Simulation summary

According to r2SCAN+rVV10, a Ga atom (in Cl2Ga; bonded to 2 Cl, and to 2 Ir of the surface) of reacted GaCl3 (split into Cl2Ga (on Ir) and Cl (on Ir)) on clean Ir(111) surface (coverage 0.98 per nm²) (remark: other products may be lower) has a smallest bond length d(Ga–Cl) of 2.12 Å, a largest bond length d(Ga–Cl) of 2.38 Å, a Ga–Ir bond length to the surface of 2.48 Å and a perpendicular height above the outermost heavy atom of the adsorbate-free substrate of 2.1 Å.